Calculated properties

DFT-HSE06 gives ordered CuAlSe1.5S0.5 (space group #5) a cell volume per atom of 21 A^3/atom.

r2SCAN+rVV10 gives ordered Rb0.5Na0.5NbO3 (space group #146) a cell volume per atom of 13 A^3/atom.

DFT-r2SCAN predicts that BaBeCl4 (space group #88) has a cell volume per atom of 26 A^3/atom.

DFT-r2SCAN predicts that WMnP (space group Pnma) has a cell volume per atom of 13 A^3/atom.

r2SCAN+U predicts that NiMnI4 (space group Imma) has a cell volume per atom of 33 A^3/atom.

DFT-PBEsol predicts that NaOs3O9 (space group #164) has a cell volume per atom of 12 A^3/atom.

r2SCAN+rVV10 predicts that Rb2PbO2 (space group #2) has a cell volume per atom of 24 A^3/atom.

r2SCAN+rVV10 gives NaLiCl2 (space group Fd-3m) a cell volume per atom of 19 A^3/atom.

r2SCAN+rVV10 gives Cs2PdI6 (space group Fm-3m) a cell volume per atom of 40 A^3/atom.

DFT-r2SCAN gives Y2PtAs2 (space group P63mc) a cell volume per atom of 22 A^3/atom.

DFT-r2SCAN gives AcPa2Pt3P3 (space group #187) a cell volume per atom of 20 A^3/atom.

optB86b-vdW gives Bi2ClF5 (space group Cm) a cell volume per atom of 17 A^3/atom.